Compound  Symmetry  Case  Theory  net spin moment [μ_B/atom]
CoIr  P6̄m2  3/3 SL  PBEsol  0.82
FePt₂Ni  P4/mmm  -  PW91  1.22
VTe₂  -  atomically thin sheet, 2L, θ = 180°, Te aligned over a deeper Te atom  LDA (VWN)  0.00
ordered W₀.₅Mo₀.₅Co₃  P6̄m2  -  LDA  0.11
LaGdPt2Bi2  P-4m2  1 + 1 superlattice  PBE  1.17
TiGaAl2Sb2As2  P-4m2  2 + 2 superlattice  PBE  0.12
MnNiAs  Pmm2  -  PBEsol  0.72
CoZnOSe  P3m1  -  LDA+U  0.73
CrSe₂  -  atomically thin sheet, parallel-stacked bilayer, Se on top of Cr  r2SCAN+rVV10  0.78
Fe₂CuNi  P4/mmm  -  PBEsol  1.50
NiBr2  -  sheet  HSE06  0.67
Fe₂CoNiB₄  Pm  1/1 SL  AM05  0.17